A Ga atom (bonded to 4 O; 2.95 Å from the defect) at an O vacancy (charge +2; the missing O was bonded to 2 In and 2 Ga; nearest metals Ga at 2.2 Å, In at 2.4 Å, In at 2.5 Å, Ga at 3.0 Å and Ga at 3.3 Å) in In-Ga-Zn oxide (amorphous, 2:3:1 metal atomic ratio) was studied in r2SCAN (remark: not checked against measurements; a learned potential made the glass; without the cell's charged background, about 0.2 eV higher per unit of positive charge; with the core hole its sign may differ), where its initial-state Ga 1s binding-energy shift (relative to its element's mean in the defect-free film) equals -0.04 eV and its initial-state Ga 1s binding-energy shift (relative to the same atom without the defect) equals -0.23 eV.
Within CCSD(T)//ωB97X-D3(BJ), the gas-phase dissociation Co(CO)(NO)(CNMe) → Co(CO)(CNMe) + NO (CNMe: methyl isocyanide) (remark: not checked against measurements; some of this molecule's thresholds have a large triples correction) is found to have a bond dissociation energy at 0 K of 1.70 eV.
Within r²SCAN on HSE06 geometries, the complex formed by substitutional F on the O site and substitutional Zn on the Al site in sapphire (alumina) (charge +1, spin 1/2, about C1 symmetry, nucleus: O with 4 Al at 1.87 to 2.03 Å, 2.51 Å from the atom with the most spin) is found to have a quadrupole coupling eQVzz/h of ¹⁷O of -0.99 MHz and a net spin on the atom (in its Voronoi cell) of 0.125 electrons.
Substitutional Rh on the Nb site in niobium nitride [P6̄m2] was studied in r2SCAN, where its Bader charge of Rh equals 0.09 e, its magnetic moment of Rh equals 0 μB, its relaxation volume equals 0.0 Å³, its shortest Rh-N distance equals 2.16 Å and its shortest Rh-Nb distance equals 2.59 Å.
Within PBEsol ΔSCF on r²SCAN geometries, As on Ge's site next to Si on Ge's site in rutile GeO2 [P42/mnm] (charge -1, atom: Si with 6 O at 1.74 to 1.87 Å, part of the defect) (remark: such values missed their lab check; the frozen core may make Si's shifts 10 to 20% too large) is found to have a core-level Si 2p binding-energy shift (relative to Si on Ge's site at charge 0) of -0.55 eV.
Within optB88-vdW//rev-vdW-DF2, atomic F adsorbed on Si-terminated C54-TiSi2(111) precovered with 15.4 F per nm² (surface cell area 1.36 nm²) (remark: the same calculation in rev-vdW-DF2 missed its lab check on clean surfaces; the surface itself rearranges; the layer rearranges into a lower form than its reference; an adsorbed state may be short-lived; the layer has a lower arrangement that the search missed; may include a further rebuilding of the surface) is found to have an adsorption energy (negative if bound) of -5.20 eV.
Within r²SCAN with HSE06 band edges, an interstitial K atom in tausonite (strontium titanate) (Δμ_i = 0 for all elements, relative to the elemental phases) (remark: a lower state may be missing; not checked against measurements) is found to have a formation energy with Fermi level in mid gap of 4.33 eV and a most stable charge with Fermi level in mid gap of 1 e.
Within a collision-limit estimate on PBE0-D3(BJ), the gas-phase reaction Y(SiH3)Cl2 → YCl2 + SiH3 (remark: not checked against measurements) is found to have a log10 of an upper bound on the high-pressure rate constant in s⁻¹ (400 °C) of -0.7.
The reaction OH* + H* → H2O(g) (recombinative desorption) at an adatom and the nearest rest atom (N-H and In-OH) on otherwise H-covered InN(0001)-2×2 with N adatoms (1.30 nm² cell) was studied in r²SCAN+rVV10 (remark: a structure isn't fully relaxed), where its zero-point correction to the reaction energy (to the separated products) equals -0.07 eV.
Within harmonic transition-state theory on optB88-vdW//rev-vdW-DF2, the reaction MoO2F2* → MoO2F* + F* on Mo(110) precovered with 14.3 Zn per nm² (1.12 nm² cell) (remark: the same calculation in rev-vdW-DF2 missed its lab check on clean surfaces' barriers; may be too fast, as any rise to the separated fragments isn't counted) is found to have a log10 of the forward rate constant in s⁻¹ (200 °C) of 7.9, a log10 of the forward rate constant in s⁻¹ (300 °C) of 8.9, a log10 of the forward rate constant in s⁻¹ (400 °C) of 9.6 and a log10 of the reaction probability per collision from the gas (300 °C) of 0.0.
The complex formed by substitutional C on the As site and substitutional Sn on the In site in CuAu-type In₀.₅Ga₀.₅As (In and Ga in alternate (001) planes (the real alloy is mostly random), charge 0, Cs symmetry, local vibrational mode: the 3rd highest of 3, mainly a stretch of In-C) was studied in HSE06 at r²SCAN's lattice, where its harmonic wavenumber (64-site cell, one k-point) equals 497 cm-1.
Within r²SCAN on HSE06 geometries, the complex formed by substitutional F on the O site and substitutional N on the O site in zircon (ZrSiO₄) (charge -1, spin 1/2, about Cs symmetry, nucleus: Zr with 7 O at 2.15 to 2.32 Å and 1 F at 2.26 Å, with the most spin) (remark: hardly checked against measurements for such a metal; this charge is never the stable one; the orbital term is left out, and may be large; the isotropic part lacks core polarization; in a test radical the isotropic part was over 25% off the all-electron value) is found to have an axial ⁹¹Zr hyperfine coupling b (A∥ = a + 2b) of 22.8 MHz.
Within ωB97M-V/SMD//B3LYP-D4, the second transition state in the aqueous cleavage of the Si-C bond of SiF3-C≡CH (a cluster model of a low-k film, as made or after a plasma) by water (3 further explicit waters, in pure water, associative path; at this point: H transfer) is found to have a Si-C Wiberg bond order (bond to the leaving group) of 0.72, an intrinsic atomic orbital charge on the central Si of 1.94 e and an intrinsic atomic orbital charge on the leaving C of -0.49 e.
A C atom (in C2H6Al; bonded to 3 H and Al, and to Zn of the surface) of reacted AlMe2Cl (split into C2H6Al (on F, O and Zn) and Cl (on Zn)) on fluorinated ZnO(101̄0) (wurtzite) with F at 11.9 per nm² (surface concentration Γ = 0.75 nm⁻²) was studied in r²SCAN on r²SCAN+rVV10 geometries (remark: the surface is metastable, as it has a lower form; other products may be lower), where its Bader charge of C (ground state) equals -0.86 e, its Bader charge of C (with the core hole, counting its charge) equals -1.42 e and its adsorbate's gain of Bader electrons with the core hole (which overstates the charge transfer) equals 0.27.
Within r²SCAN+rVV10, a single Co adatom on Zr(0001) (remark: this method missed its lab check on metal adatoms; the adatom is metastable, as it's lower once it enters or rearranges the surface; functionals disagree on its spin; the slab's magnetism may be an artefact) is found to have an adsorption energy from the free atom (negative if bound) of -4.199 eV.
Within DD-PBE0 on r²SCAN+rVV10 geometries, perovskite-type CaTiO₃ in which indium replaces 1 of the titanium atoms and fluorine replaces 1 of the oxygen atoms in 8 formula units (space group P1, fully optimized lattice, most stable atomic arrangement found) (remark: not checked against measurements) is found to have a computed band gap of 3.93 eV.
the surface step HI* + O* → OH* + I* over Co/Si-terminated CoSi₂(110) was studied in harmonic transition-state theory on rev-vdW-DF2 (remark: this method missed its lab check on barriers; a lower minimum lies just before the saddle), where its log10 of the forward rate constant in s⁻¹ (200 °C, per site at unit coverages) equals 13.0, its log10 of the forward rate constant in s⁻¹ (300 °C, per site at unit coverages) equals 13.0 and its log10 of the forward rate constant in s⁻¹ (400 °C, per site at unit coverages) equals 12.8.
Within r²SCAN ΔSCF, the complex formed by substitutional Cd on the Ga site and a P vacancy defect in zinc-blende gallium phosphide [F4̄3m] (charge 0, atom: Cd with 3 P at 2.65 to 2.66 Å and 3 Ga at 3.12 to 3.28 Å, part of the defect) (remark: such values missed their lab check, which had only other elements; one k-point can split like atoms by about 0.3 eV) is found to have a core-level Cd 3d binding-energy shift (relative to Cd on Ga's site at charge -1) of 0.73 eV, an initial-state part of the Cd 3d shift (relative to Cd on Ga's site at charge -1) of 0.76 eV and a final-state (screening) part of the Cd 3d shift (relative to Cd on Ga's site at charge -1) of -0.03 eV.
The reaction O-La(C5H5)2* + H2O → O-La(C5H5)(OH)* + CpH (co-reactant's ligand exchange; following O-H* + LaCp3 → O-La(C5H5)2* + CpH; the grafted La is bonded to one O and two OH of the surface) on hydroxyl-terminated hexagonal La₂O₃(0001) with a surface OH density of 10.0 nm⁻² (1.20 nm² surface cell) was studied in RPBE//r²SCAN+rVV10 (remark: not checked against measurements; the reference surface relaxed to a lower form; the surface rearranged as it relaxed), where its adsorption energy before reaction (negative if bound) equals -0.35 eV, its reaction energy (from the separated reactants to the separated products) equals -0.43 eV, its reaction energy (from the separated reactants to the adsorbed products, before desorption) equals -0.21 eV and its desorption energy of the gaseous product equals -0.22 eV.
Within HSE06 on r²SCAN+rVV10 geometries, wurtzite ZnO with Cd on 8.33% of the cation sites ((0001) film at +2% biaxial strain, one quasi-random Zn44Cd4O48 cell, uniform polarization reversal through the layered hexagonal structure) is found to have a computed band gap (at the transition state) of 2.62 eV.
Pt adatom on Pt(111), ε_biax = +3% was studied in PBEsol, where its distance to the nearest Pt atom (at its lowest site) equals 2.50 Å, its height above the clean surface's outermost atom (at its lowest site) equals 1.64 Å, its Bader charge (at its lowest site) equals -0.06 e, its magnitude of its Hirshfeld spin moment (at its lowest site) equals 0.00 μB and its energy in the hcp hollow less that in the fcc hollow equals 0.309 eV.
Within r2SCAN, an O atom (bonded to 2 In and 1 Ga; 2.58 Å from the defect) at an O vacancy with one H 2.7 Å away (charge -1; as H on metal; the missing O was bonded to 1 In and 3 Zn; the metals nearest to the vacant site are In at 1.4 Å, Zn at 2.2 Å, Zn at 2.4 Å, Zn at 3.0 Å and In at 3.2 Å) in amorphous InGaZnO4 (remark: not checked against measurements; a learned potential made the glass; metals trap two of the electrons, and in HSE06 such forms are almost never as stable as charge +1; includes a lasting rearrangement of the glass; without the cell's charged background, about 0.2 eV higher per unit of positive charge; with the core hole its sign may differ) is found to have an initial-state O 1s binding-energy shift (relative to its element's mean in the defect-free film) of 0.16 eV and an initial-state O 1s binding-energy shift (relative to the same atom without the defect) of 0.46 eV.
Within r2SCAN, an extra Ag atom in organosilicate glass (SiCOH) with one methyl group to three Si (charge +1, mean over cells) (remark: the glass is a bond-switching model) is found to have a Bader charge of Ag (at the start of migration) of 0.73 e, a net spin moment (at the start of migration) of 0.0 μB, a distance from Ag to its nearest atom (at the start of migration) of 2.34 Å and a strain energy of the glass (at the start of migration) of 0.37 eV.
Within LAK on r²SCAN geometries, diamond (Fd-3m) with Bi_C defects at a concentration of 1.4×10²¹ cm⁻³ (site fraction 0.781%) (periodically repeated neutral dopants, lattice constants fixed at the undoped r2SCAN values, no SOC) (remark: not checked against measurements; its carriers are neither clearly free nor bound) is found to have a magnetic moment per dopant of 0.30 μB, a magnetic moment on Bi of 0.06 μB and a magnetic moment on Bi's neighbors of 0.10 μB.
the gas-phase formation of HfH₂F₂ and HF from HfHF₃ and H₂ by protonolysis was studied in ωB97X-D3(BJ), where its Hf-H distance (new bond in the first product) equals 1.85 Å, its Hf-H Mayer bond order (new bond in the first product) equals 0.97, its Hirshfeld charge on the Hf in the first product equals 0.87 e, its H-F distance (new bond in the second product) equals 0.93 Å and its H-F Mayer bond order (new bond in the second product) equals 0.97.
The complex formed by substitutional Al on the Y site and substitutional Si on the Y site in cubic yttrium oxide (charge 0, spin 1/2, on the Y site with 6 O at a mean 2.28 Å and the Y site with 6 O at a mean 2.28 Å, about C1 symmetry, nucleus: Y with 6 O at 2.22 to 2.79 Å, 3.91 Å from the atom with the most spin) was studied in PBEsol on HSE06 geometries (remark: hardly checked against measurements for such a metal; this charge is never the stable one; the orbital term is left out, and may be large; the isotropic part lacks core polarization), where its isotropic ⁸⁹Y hyperfine coupling a equals -66.1 MHz and its axial ⁸⁹Y hyperfine coupling b (A∥ = a + 2b) equals -4.39 MHz.
Within HSE06, the complex formed by substitutional Cl on the O site and an O vacancy defect in cuprous oxide [Pn3̄m] (most stable configuration of each charge state) (remark: the supercell may bias an open shell's anisotropy; not checked against measurements) is found to have a slope of the formation energy with tensile biaxial strain in the (001) plane (charge 0, minimum over orientations) of 6 meV/%, a slope of the formation energy with tensile biaxial strain in the (001) plane (charge 0, maximum over orientations) of 35 meV/%, a slope of the formation energy with tensile strain under uniaxial stress along [110] (charge 0, minimum over orientations) of -43 meV/% and a slope of the formation energy with tensile strain under uniaxial stress along [110] (charge 0, maximum over orientations) of 53 meV/%.
Within ωB97M-V//r²SCAN+rVV10, the reaction Hf(Me2amd)3* + F* → HfF(Me2amd)3(g) (Me2amd = N,N'-dimethylacetamidinate) at the added Hf atom (originally bonded to 6 F) on HfF4(100) with one added HfF4 unit (1.52 nm² cell) (remark: not checked against measurements; a state may be metastable) is found to have a desorption energy of the etch product of 3.80 eV.
Within r²SCAN+rVV10, an isolated slab of 6 cation layers cut parallel to the (100) plane of β-Ga₂O₃ (space group C2/m) (indexed on a 12.2 × 3.0 × 5.8 Å cell, 2×1 cell, bare, doped with 1 Si for Ga and 1 N for O per 35 Å² cell, dopants in the second cation layer) (remark: not checked against measurements; the k-mesh can miss a band edge) is found to have an ionisation energy (face near the dopants) of 6.61 eV, an ionisation energy (far face) of 7.29 eV, an electron affinity (face near the dopants) of 4.00 eV, an electron affinity (far face) of 4.68 eV and a computed band gap (counting any surface states) of 2.61 eV.
Within r2SCAN, an interstitial Nb atom in hafnium carbide [Fm3̄m] is found to have a Bader charge of Nb of 1.19 e, a magnetic moment of Nb of 0 μB, a relaxation volume of 28.3 Å³, a shortest Nb-C distance of 2.02 Å and a shortest Nb-Hf distance of 2.47 Å.
Within HSE06, V_P close to the coherent In₀.₅Ga₀.₅As/InP(001) heterointerface, In₀.₅Ga₀.₅As strained to InP (8.2 Å into the InP from interface 1, site bonded to 4 In) (remark: one site in one model; one charge is only metastable; this method missed its lab check) is found to have a vertical level above valence band of In0.5Ga0.5As (charge +1 to 0) of 1.10 eV, a relaxation energy after the vertical transition (charge +1 to 0) of 0.42 eV, a vertical level above valence band of In0.5Ga0.5As (charge 0 to +1) of 0.35 eV, a relaxation energy after the vertical transition (charge 0 to +1) of 0.32 eV and a mass-weighted displacement ΔQ between the charge states (+1/0) of 8.7 amu^½ Å.
Within ωB97M-V/C-PCM//B3LYP-D4, H₃O⁺-assisted cleavage of the Si–Ge bond by HF in water for the SiH₂(GeH₃)-GeH₃ cluster model of SiGe (with 3 extra water molecules treated explicitly, 1 mol L⁻¹ preassembled etchant, via an associative pathway) (remark: this method missed its lab check; the change with temperature is unreliable; ωB97M-V's barriers for Ge and SiGe are far above those from measured etch rates) is found to have a log10 of the Eyring rate per bond in s⁻¹ (80 °C, 1 mol/L of preassociated etchant) of -12.5.